DFT results

B2 HfCo (space group Pm-3m), W substituting for Hf, 1 in 16; PET-OMat-S (machine-learned potential) (remark: not the ground state); substitutional energy 1.57 eV
trigonal C3HfNbTa (space group P-3m1, no. 164), scandium atom occupying a hafnium lattice site, on 1 of 6 sublattice sites; PBE; unit cell dimension a 3.205 Å; lattice parameter c 15.70 Å; average distance from the dopant site to its 6 nearest neighbors 2.314 Å; lattice volume change on a per-atom basis -0.052 %